Computed values

Formula; Space group; System; Functional; Remark; Work function φ [eV]
MoRuAl4; Cmmm; (100) surface, 9.0 Å film; r²SCAN; -; 4.4
MnNi₂Al₃; -; (110) thin film, thickness ≈ 8 Å, Ga substituted for the outermost Al; r²SCAN; -; 4.8
WIr; -; (110) film, about 8 Å thick ({100} on the underlying cubic axes); PBEsol; -; 4.9
VTlF2; -; (11-20) film, about 10 Å thick (on the ordered crystal's own axes), with Al for the outermost Tl; r²SCAN; -; 3.1
TiNi₄Al₅ (110) surface; P4/mmm; 8.1-Å-thick slab; PBEsol; -; 4.6
NbWS2Te2; -; neutral W vacancy in a sheet, 36-atom cell; HSE06; doubtful; 5.2
Y₃PtIn₃Sn₂; -; (101̄0) thin film, thickness ≈ 13 Å, indices referred to the ordered cell, Pb substituted for the outermost Sn; HSE06; -; 3.5
TiNbNi2Zn2; -; (10-10) film, about 15 Å thick, with Pd for the outermost Ni; HSE06; -; 4.6
Y₃AlSe₂; -; (001) thin film, roughly 13 angstroms thick, using the ordered phase's crystallographic axes; PBEsol; -; 2.9
Ta2W2VC5; I4/mmm; (110) surface, 6.5 Å film; r²SCAN; -; 3.9
Y₄ZnC₂Bi (112̄0) surface; P6̄m2; 9.1-Å-thick slab; PBEsol; -; 3.0
HfZr₃CN₃ (110) surface; P4mm; 9.1-Å-thick slab; HISS; -; 2.1